Calculated properties

Formula  Space group  Case  Theory  Remark  Result
Re  P6₃/mmc, #194  neutral V_Re center  r²SCAN+rVV10 on rescaled r²SCAN geometries  not checked against measurements  defect formation energy 3.37 eV
polar o-HfO₂ with 3.12% of the cations replaced by Mg and 1.56% of the O sites left vacant as compensation  -  (001) thin film, +3% epitaxial strain, one Hf₃₁MgO₆₃ SQS supercell, lowest unconstrained path found for ferroelectric switching of 32 f.u.  r²SCAN+rVV10  not checked against measurements; the path passes a structure below both polar states; its saddle is one of uniform reversal  polarization switching barrier 9.8 meV per formula unit
Ge(100) (2×1) dimer surface, one SH and one H per dimer, SH on the same-side atom of successive dimers  -  reaction S-H* + Hf(NMe2)4 → S-Hf(NMe2)3* + HNMe2 (first ligand exchange), surface cell area 1.28 nm²  r²SCAN+rVV10  this method missed its lab check on barriers; a barrierless path may exist; the reference surface relaxed to a lower form  activation barrier from the adsorbed state 0.02 eV; saddle-point energy relative to the separated reactants -0.67 eV; barrier for the back reaction of the adsorbed products 0.91 eV; overall reaction barrier, maximum energy rise from any state to a subsequent state, including product desorption 0.44 eV
a-In–Ga–Zn–O with cation ratio In:Ga:Zn = 1:1:2  -  In atom (with a share of the trapped electrons; neighbours O at 2.14, 2.20, 2.31 and 2.34 Å; nearest metal Zn at 2.75 Å; 1.69 Å from the defect) at an O vacancy holding one H (charge -1; as H on metal; the missing O was bonded to 2 In and 2 Zn; nearest metals In at 1.7 Å, Zn at 1.9 Å, Zn at 2.0 Å, Zn at 2.6 Å and Zn at 3.3 Å)  LAK on r²SCAN geometries  such values missed their lab check, which had only other elements; a learned potential made the glass; it may ionize in a larger cell; metals trap two of the electrons, and in HSE06 such forms are almost never as stable as charge +1; includes a lasting rearrangement of the glass; the sign means little, as η is near 1  indium-115 quadrupolar coupling C_Q -162 MHz; η_Q 0.90
Sr-doped m-ZrO₂ (P21/c), 3.12 cat% Sr, with 1.56% compensating O vacancies  -  lattice-matched to the polar phase's (001) plane under -1% biaxial strain, own minimum-energy orientation, cation disorder from a single Zr₃₁SrO₆₃ SQS  PBEsol  not checked against measurements  ΔE relative to the polar Pca2_1 film -30.3 meV per formula unit
charge-compensated Sc-doped tetragonal ZrO₂ (P42/nmc) with Sc on 6.25% of cation sites and vacancies on 1.56% of O sites  -  lattice-matched to the polar phase's (001) plane under -2% biaxial strain, own minimum-energy orientation, cation disorder from a single Zr₃₀Sc₂O₆₃ SQS  LDA  not checked against measurements  smallest pseudocubic lattice constant 4.915 Å; intermediate-length cell edge in the pseudocubic setting 5.057 Å; longest cell edge in the pseudocubic setting 5.097 Å
ZnInGaO₄  R3m, #160  Ti_In center  HSE06  -  nearest-neighbour Ti–O distance, charge state +1 1.96 Å; Ti displacement from the ideal lattice site, charge state +1 0.07 Å
amorphous TiO2 with 4.1 OH per nm², carrying the product of Ru(dmbd)(CO)3 → Ru(dmbd)(CO)2* + CO  -  reaction Ru(dmbd)(CO)2* + H2 → Ru(dmbd)(CO)2(H2) (which leaves the surface), 1.46 nm² cell, gas at 10 Pa  transition-state theory on r²SCAN+rVV10  not checked against measurements; one patch of a glass that a learned potential made  base-10 logarithm of the per-site net rate in s⁻¹ at 150 °C, assuming no competing reactions -1.0; base-10 logarithm of the per-site net rate in s⁻¹ at 250 °C, assuming no competing reactions 0.0; base-10 logarithm of the per-site net rate in s⁻¹ at 350 °C, assuming no competing reactions 0.7; base-10 logarithm of the per-site net rate in s⁻¹ at 450 °C, assuming no competing reactions 1.2
Ru(CH₂CHCHCH₂)(CO)₃/N₂H₄ process for Ru, Ru(CH₂CHCHCH₂)(CO)₃(g) + 2 N₂H₄(g) → Ru(s) + 4 HCN(g) + 3 CO(g) + 5 H₂(g)  -  -  r²SCAN+rVV10//rev-vdW-DF2  this method missed its lab check, putting depositions too far uphill  ΔE_elec of reaction 7.92 eV; free energy of reaction, ΔG_r, at 200 °C and a partial pressure of 1 bar for each gas 0.45 eV; free energy of reaction, ΔG_r, at 300 °C and a partial pressure of 1 bar for each gas -0.80 eV; free energy of reaction, ΔG_r, at 400 °C and a partial pressure of 1 bar for each gas -2.05 eV
HfO₂ (amorphous, 6.7 surface OH per nm²)  -  surface Hf atom (bonded to 6 O and H; 3.3 Å below the adsorbate-free surface's top heavy atom) beside intact adsorbed SiHMe3, areal coverage of 0.84 per square nanometer  r²SCAN ΔSCF on r²SCAN+rVV10 geometries  its lab check passed, but had no case like this; one small patch, and a learned potential made the glass; its calibration, in a metal, may not carry over; less sure for a transition metal in a compound  Hf 4f7/2 core ionization energy (relative to the vacuum level of the surface with no adsorbate, calibrated using one experimental peak) 20.74 eV
aqueous-phase reaction between HCl and GeF₃(OSiH₃) forming SiH₃(OH) and GeF₃Cl  -  1 molar in pure water, molecules treated as undissociated, explicit solvent omitted  ωB97M-V/C-PCM//B3LYP-D4  checked against only a few measurements  Δ_rG(25 °C) -13.1 kJ/mol
wurtzite AlN with Be on 8.33% of the cation sites and O on 8.33% of the anion sites  -  0 GPa, Al₄₄Be₄N₄₄O₄ quasirandom supercell, single configuration  r2SCAN  -  static dielectric constant perpendicular to c at fixed strain 7.84; low-frequency dielectric constant for E ∥ c, clamped cell 9.13
diamond cubic Si  Fd-3m, #227  Er_Si center, net charge +1, off-centre Er in the optimised geometry  r2SCAN  rough, as its electronic state depends on the k-points; sensitive to a small gap between the defect's levels  smallest eigenvalue of the on-site force-constant matrix of Er 4.6 eV/Å²; on-site force constant of Er along the intermediate principal axis 7.4 eV/Å²; on-site IFC of Er (stiffest axis) 14.3 eV/Å²
gas-phase dissociative ionization e⁻ + NiMe → Ni + CH3⁺ + 2 e⁻  -  -  PBE0-D3(BJ)//ωB97X-D3(BJ)  not checked against measurements; the double hybrid and the other functionals disagree  thermochemical threshold E_th(0 K) 12.40 eV
Si0.5Ge0.5(100), with OH on each dimer's Si and H on its Ge, on alternate sides of the row  -  O atom (in C5H8O2; bonded to H and C; donating an H bond to O) of reacted acetylacetone (enol) (inserted into a surface Ge-Si bond), coverage 0.82 per nm²  r²SCAN ΔSCF on r²SCAN+rVV10 geometries  not checked against measurements; one random arrangement of the alloy; other products may be lower  core-level O 1s binding-energy shift (relative to O bonded to H and C in gaseous Hacac) -1.35 eV; initial-state part of the O 1s shift (relative to O bonded to H and C in gaseous Hacac) -0.09 eV; final-state (screening) part of the O 1s shift (relative to O bonded to H and C in gaseous Hacac) -1.26 eV
a-In–Ga–Zn–O with cation ratio In:Ga:Zn = 1:1:4  -  Zn atom (neighbours O at 1.97, 2.04, 2.05, 2.13 and 2.36 Å; nearest metal Zn at 2.69 Å), non-defective cell, melt-quench realization 4  r²SCAN ΔSCF  not checked against measurements; a learned potential made the glass  ΔBE(Zn 2p) relative to the Zn mean in the defect-free film 0.43 eV